Computed values

Task: estimate the HSE06 ΔSCF on r2SCAN+rVV10 geometries result for a C atom (bonded to H, 2 C and Mg; C-C 1.40 to 1.45 Å, C-Mg 2.50 Å) of intact adsorbed MgCp2 on clean α-Al₂O₃(0001) (coverage = 0.73/nm2) (remark: not checked against measurements; partly dissociated, with a bond stretched by over 18%).
Answer: core-level C 1s binding-energy shift (relative to C bonded to H, 2 C and Mg in gaseous MgCp2) -1.17 eV

Task: estimate the PBEsol ΔSCF on r2SCAN+rVV10 geometries result for a Zr atom (bonded to 4 O) of gaseous tetrakis(tert-butoxo)zirconium (Zr(OtBu)4) (isolated molecule) (remark: its lab check passed, but lacked some of these elements; its calibration, in a metal, may not carry over; less sure for a transition metal in a compound).
Answer: core-level Zr 3d5/2 binding energy (from the vacuum level, calibrated to one measured line) 186.13 eV

Q: What does r2SCAN+rVV10 give for antipolar Pbca-ZrO₂ with 3.12% of the host cations replaced by barium and 1.56% of the oxygen sites left vacant to compensate (ε_xx = ε_yy = -2% referred to the polar phase's (111) plane, this phase's own lowest-energy orientation, one SQS realization, Zr₃₁BaO₆₃) (remark: not checked against measurements)?
A: The energy relative to the polar Pca21 film is -26.7 meV per formula unit.

Q: What does PBE0-D3(BJ)/SMD//B3LYP-D4 give for the aqueous cleavage of the Hf-O bond of Hf(OH)3-OAl(OH)2(H2O) (a cluster model of doped or mixed HfO2) by H3PO4 (explicit solvation by 3 extra H2O, etchant conc. 1 M, alternate mechanism to the lowest found, via initial addition of the new ligand to the metal) (remark: this method missed its lab check; the metal has fewer neighbors than in many solids, so may react far more easily than its film; the metal may hold too few waters; ωB97M-V's barriers on metals are below measured ones; forms with a further bridge, which can be much lower, were left out)?
A: The Gibbs energy barrier at 25 °C (largest rise from the reactants or any minimum reached first) is 52.1 kJ/mol.

Task: estimate the transition-state theory on optB88-vdW//r2SCAN+rVV10 result for the reaction Si(nPr)(OMe)3 → Si(nPr)(OMe)2* + OMe* (Si(nPr)(OMe)3 = trimethoxy(propyl)silane) on Ru(0001) (clean surface) (1.01 nm² slab cell, gas phase at 10 Pa) (remark: r2SCAN+rVV10 missed its lab check on sticking probabilities).
Answer: log10 of the rate constant of the reaction from the adsorbed state in s⁻¹ (250 °C) 9.5

Q: What does r2SCAN-D4//ωB97X-D3(BJ) give for the reaction GaH₂(OH)(g) + e⁻ → GaH(OH)⁻(g) + H(g) (remark: not checked against measurements)?
A: The thermochemical threshold energy at 0 K is 1.92 eV.

Task: estimate the r2SCAN+rVV10 result for Si₂Cl₆ on substrate-free graphene (coverage 0.77 × 10¹⁴ cm⁻², molecular state).
Answer: net Bader charge on the adsorbate 0.00 e and work function change on adsorption 0.03 eV

Task: estimate the r2SCAN-D4//ωB97X-D3(BJ) result for the gas-phase dissociative electron attachment e⁻ + 1,4-C6H4F2 → C6H3F2⁻ (SMILES Fc1[c]cc(F)cc1) + H (parent molecule: 1,4-difluorobenzene) (remark: not checked against measurements).
Answer: thermochemical threshold energy at 0 K 2.91 eV